DFT results

We ran HSE06+rVV10 on r2SCAN+rVV10 geometries on isolated Co atom on substrate-free 1T-PtS₂ single layer with a cross-layer S vacancy pair on nearest-neighbour top and bottom sites (initial adsorption site, periodic layer of 46 atoms per supercell) and found that its HOMO energy relative to the vacuum level on the atom's side is -6.13 eV and its LUMO energy relative to the vacuum level on the atom's side is -4.94 eV.
We ran r2SCAN+rVV10 on lone gold adatom on suspended monolayer 1H-MoSe₂ with a molybdenum monovacancy (initial adsorption site, periodic layer of 80 atoms per supercell) and found that its HOMO energy relative to the vacuum level on the atom's side is -5.04 eV and its LUMO energy relative to the vacuum level on the atom's side is -4.63 eV.
When one Pd atom on free-standing 1H-MoS₂ single layer with one column of S (upper and lower) substituted by O (initial adsorption site, periodic layer of 81 atoms per supercell) is calculated with r2SCAN+rVV10, the HOMO energy relative to the vacuum level on the atom's side is -5.68 eV and the LUMO energy relative to the vacuum level on the atom's side is -4.28 eV.
When lone lithium atom on a free-standing one-layer 1H-MoTe₂ membrane with one vacant Te column (two Te atoms missing) (initial adsorption site, periodic layer of 61 atoms per supercell) is calculated with HSE06+rVV10 on r2SCAN+rVV10 geometries, the HOMO energy relative to the vacuum level on the atom's side is -4.85 eV and the LUMO energy relative to the vacuum level on the atom's side is -3.75 eV.
We ran r2SCAN+rVV10 on single K adatom on a free-standing pristine 1T-HfSe₂ monolayer (initial adsorption site, periodic layer of 48 atoms per supercell) (remark: the spin state depends on the k-mesh) and found that its HOMO energy relative to the vacuum level on the atom's side is -3.90 eV and its LUMO energy relative to the vacuum level on the atom's side is -3.83 eV.
We ran r2SCAN+rVV10 on one Li atom on suspended single-layer h-BN with a double vacancy (initial adsorption site, periodic layer of 70 atoms per supercell) and found that its HOMO energy relative to the vacuum level on the atom's side is -5.58 eV and its LUMO energy relative to the vacuum level on the atom's side is -4.12 eV.
When free-standing pristine monolayer 1T-PtSe2 is calculated with HSE06+rVV10 on r2SCAN+rVV10 geometries, the highest occupied level relative to vacuum is -6.06 eV and the absolute LUMO level on the vacuum scale is -4.14 eV.
When lone rhodium adatom on suspended monolayer 1H-MoTe₂ with a molybdenum monovacancy (initial adsorption site, periodic layer of 62 atoms per supercell) is calculated with r2SCAN+rVV10, the HOMO energy relative to the vacuum level on the atom's side is -4.73 eV and the LUMO energy relative to the vacuum level on the atom's side is -4.32 eV.
When lone tungsten adatom on suspended monolayer 1H-MoS₂ with a molybdenum monovacancy (initial adsorption site, periodic layer of 80 atoms per supercell) is calculated with r2SCAN+rVV10, the HOMO energy relative to the vacuum level on the atom's side is -6.16 eV and the LUMO energy relative to the vacuum level on the atom's side is -4.39 eV.
We ran HSE06+rVV10 on r2SCAN+rVV10 geometries on Ni adatom on free-standing 1H-WSe₂ monolayer with a WSe_3 vacancy cut from the upper face, one W removed with three of its Se neighbours (relaxed adsorption geometry, approach from above, periodic sheet of 77 atoms) and found that its HOMO energy relative to the vacuum level on the atom's side is -5.28 eV and its LUMO energy relative to the vacuum level on the atom's side is -4.27 eV.
We ran HSE06+rVV10 on r2SCAN+rVV10 geometries on one Ti atom on free-standing monolayer 1H-MoS2 with a 21.8° tilt boundary of pentagons and heptagons, with Mo-Mo bonds (where it lands, in a periodic sheet of 120 atoms) (remark: the cell has a second, opposite boundary) and found that its HOMO energy relative to the vacuum level on the atom's side is -5.67 eV and its LUMO energy relative to the vacuum level on the atom's side is -4.92 eV.
We ran HSE06+rVV10 on r2SCAN+rVV10 geometries on lone potassium atom on a free-standing one-layer 1H-MoTe₂ membrane with one vacant Te column (two Te atoms missing) (initial adsorption site, periodic layer of 61 atoms per supercell) and found that its HOMO energy relative to the vacuum level on the atom's side is -4.50 eV and its LUMO energy relative to the vacuum level on the atom's side is -3.39 eV.
We ran r2SCAN+rVV10 on one Au atom on free-standing pristine monolayer 1T-ZrS2 (where it lands, in a periodic sheet of 48 atoms) (remark: the spin state depends on the k-mesh) and found that its HOMO energy relative to the vacuum level on the atom's side is -5.24 eV and its LUMO energy relative to the vacuum level on the atom's side is -5.10 eV.
We ran r2SCAN+rVV10 on isolated Mo atom on substrate-free 1T-HfSe₂ single layer with a cross-layer Se vacancy pair on nearest-neighbour top and bottom sites (initial adsorption site, periodic layer of 46 atoms per supercell) and found that its HOMO energy relative to the vacuum level on the atom's side is -4.90 eV and its LUMO energy relative to the vacuum level on the atom's side is -4.61 eV.
We ran r2SCAN+rVV10 on one Ta atom on free-standing pristine monolayer 1T-SnS2 (where it lands, in a periodic sheet of 48 atoms) and found that its HOMO energy relative to the vacuum level on the atom's side is -6.37 eV and its LUMO energy relative to the vacuum level on the atom's side is -5.56 eV.
We ran r2SCAN+rVV10 on single Ga adatom on freestanding single-layer h-BN with an N-centred tetravacancy (central N and its three neighbours removed) (initial adsorption site, periodic layer of 68 atoms per supercell) and found that its HOMO energy relative to the vacuum level on the atom's side is -6.05 eV and its LUMO energy relative to the vacuum level on the atom's side is -4.90 eV.
We ran r2SCAN+rVV10 on single Fe adatom on a free-standing pristine 1T-HfS₂ monolayer (initial adsorption site, periodic layer of 48 atoms per supercell) and found that its HOMO energy relative to the vacuum level on the atom's side is -5.79 eV and its LUMO energy relative to the vacuum level on the atom's side is -4.83 eV.
We ran r2SCAN+rVV10 on one Li atom on free-standing monolayer 1H-WSe2 with one W vacancy (where it lands from above, in a periodic sheet of 80 atoms) and found that its HOMO energy relative to the vacuum level on the atom's side is -4.81 eV and its LUMO energy relative to the vacuum level on the atom's side is -4.43 eV.
When Mo single atom + V_S(top) in free-standing 1T-ZrS₂ monolayer (relaxed adsorption geometry, approach from above, periodic sheet of 47 atoms) is calculated with r2SCAN+rVV10, the HOMO energy relative to the vacuum level on the atom's side is -5.52 eV and the LUMO energy relative to the vacuum level on the atom's side is -4.81 eV.
We ran r2SCAN+rVV10 on single Au atom on free-standing monolayer 1H-MoS₂ with one S of the top layer substituted by O (relaxed adsorption geometry, approach from above, periodic sheet of 81 atoms) and found that its HOMO energy relative to the vacuum level on the atom's side is -5.32 eV and its LUMO energy relative to the vacuum level on the atom's side is -4.75 eV.
When single Au adatom on freestanding single-layer h-BN with an N-centred tetravacancy (central N and its three neighbours removed) (initial adsorption site, periodic layer of 68 atoms per supercell) is calculated with r2SCAN+rVV10, the HOMO energy relative to the vacuum level on the atom's side is -6.01 eV and the LUMO energy relative to the vacuum level on the atom's side is -5.16 eV.
We ran r2SCAN+rVV10 on one Cr atom on free-standing 1H-MoS₂ single layer with one column of S (upper and lower) substituted by O (initial adsorption site, periodic layer of 81 atoms per supercell) and found that its HOMO energy relative to the vacuum level on the atom's side is -5.07 eV and its LUMO energy relative to the vacuum level on the atom's side is -4.14 eV.
We ran HSE06+rVV10 on r2SCAN+rVV10 geometries on Ag single atom + V_S(top) in free-standing 1T-HfS₂ monolayer (relaxed adsorption geometry, approach from above, periodic sheet of 47 atoms) (remark: the spin state depends on the k-mesh) and found that its HOMO energy relative to the vacuum level on the atom's side is -5.01 eV and its LUMO energy relative to the vacuum level on the atom's side is -4.71 eV.
When one Pt adatom on free-standing monolayer h-BN with a Stone-Wales defect (relaxed adsorption geometry, approach from above, periodic sheet of 72 atoms) is calculated with HSE06+rVV10 on r2SCAN+rVV10 geometries (remark: the atom heals the defect), the HOMO energy relative to the vacuum level on the atom's side is -5.75 eV and the LUMO energy relative to the vacuum level on the atom's side is -2.87 eV.
When one copper atom on a suspended hexagonal BN single layer with one boron monovacancy (initial adsorption site, periodic layer of 71 atoms per supercell) is calculated with HSE06+rVV10 on r2SCAN+rVV10 geometries, the HOMO energy relative to the vacuum level on the atom's side is -6.38 eV and the LUMO energy relative to the vacuum level on the atom's side is -3.94 eV.
We ran r2SCAN+rVV10 on an isolated Pd atom on suspended defect-free single-layer 2H-WSe₂, strained 2% biaxially in tension (initial adsorption site, periodic layer of 81 atoms per supercell) and found that its HOMO energy relative to the vacuum level on the atom's side is -5.27 eV and its LUMO energy relative to the vacuum level on the atom's side is -3.88 eV.
We ran HSE06+rVV10 on r2SCAN+rVV10 geometries on single Ir adatom on a free-standing pristine 1T-HfSe₂ monolayer (initial adsorption site, periodic layer of 48 atoms per supercell) and found that its HOMO energy relative to the vacuum level on the atom's side is -5.81 eV and its LUMO energy relative to the vacuum level on the atom's side is -5.01 eV.
When one Mn atom on free-standing monolayer 1H-WSe2 with one W vacancy (where it lands from above, in a periodic sheet of 80 atoms) is calculated with HSE06+rVV10 on r2SCAN+rVV10 geometries, the HOMO energy relative to the vacuum level on the atom's side is -5.14 eV and the LUMO energy relative to the vacuum level on the atom's side is -4.27 eV.
When single In adatom on a free-standing pristine 1T-SnS₂ monolayer (initial adsorption site, periodic layer of 48 atoms per supercell) is calculated with HSE06+rVV10 on r2SCAN+rVV10 geometries (remark: the spin state depends on the k-mesh), the HOMO energy relative to the vacuum level on the atom's side is -4.95 eV and the LUMO energy relative to the vacuum level on the atom's side is -4.68 eV.
We ran HSE06+rVV10 on r2SCAN+rVV10 geometries on lone Pt adatom on a suspended 1H-MoS₂ sheet, one layer thick, with a 21.8° tilt boundary of pentagons and heptagons with Mo-Mo bonds (initial adsorption site, periodic layer of 120 atoms per supercell) (remark: the cell has a second, opposite boundary) and found that its HOMO energy relative to the vacuum level on the atom's side is -5.69 eV and its LUMO energy relative to the vacuum level on the atom's side is -5.12 eV.
We ran HSE06+rVV10 on r2SCAN+rVV10 geometries on lone Cu atom on a substrate-free pristine 1H-MoS₂ single layer (initial adsorption site, periodic layer of 81 atoms per supercell) and found that its HOMO energy relative to the vacuum level on the atom's side is -4.53 eV and its LUMO energy relative to the vacuum level on the atom's side is -4.06 eV.
We ran HSE06+rVV10 on r2SCAN+rVV10 geometries on Sn single atom + V_Se(top) in free-standing 1T-HfSe₂ monolayer (relaxed adsorption geometry, approach from above, periodic sheet of 47 atoms) (remark: the spin state depends on the k-mesh) and found that its HOMO energy relative to the vacuum level on the atom's side is -4.97 eV and its LUMO energy relative to the vacuum level on the atom's side is -4.71 eV.